First-principles data

At the r²SCAN level, Ba₆ZrO₈ (Fm3̄m) shows a net spin moment of 0.00 μB/atom.